Calculated properties

| Crystal | Symmetry | Case | Method | Formation energy [eV atom⁻¹] |
|---|---|---|---|---|
| B2H6 | P21/c | no spin | PBE | -0.04 |
| NaICl2 | R-3m | - | PBE | -1.01 |
| VCrO3 | P21/c | - | r²SCAN+U | -2.44 |
| V2CaO5 | Cmcm | - | r²SCAN | -2.85 |